rhombohedral Bi₆NbO₁₂ (space group R-3) by r2SCAN → shear modulus 30 GPa, Young's modulus 80 GPa
orthorhombic ScRhSi₂ (space group Pnma) by r2SCAN → ΔE_f -0.95 eV/atom